Simulation summary

formula  symmetry  system  functional  remark  ¹⁷⁷Hf Fermi contact hyperfine interaction [MHz]  dipolar ¹⁷⁷Hf hyperfine coupling constant T (A∥ = a_iso + 2T) [MHz]
HfO2  Pca21  Al on Hf's site next to Ta on Hf's site, charge -1, spin 1/2, about C1 symmetry, nucleus: Hf with 7 O at 2.03 to 2.29 Å, 3.46 Å from the atom with the most spin  HSE06 hybrid DFT  hardly checked against measurements for such a metal; the electron may be partly the host's own; the isotropic part lacks core polarization  9.07  0.34
HfZrO4  Pc  La on Hf's site next to Y on Zr's site, polar orthorhombic phase, Hf and Zr in alternate (001) planes, charge -1, spin 1/2, about C1 symmetry, nucleus: Hf with 7 O at 2.02 to 2.22 Å, 2.2 Å from the atom with the most spin  PBEsol on HSE06 geometries  this charge is never the stable one; the defect's images may have set the spin's place; the isotropic part lacks core polarization  -17.5  -0.40